First-principles data

orthorhombic TiWC [Pmn2_1]; PET-OMAD-S (machine-learned potential); bulk modulus B_0 240 GPa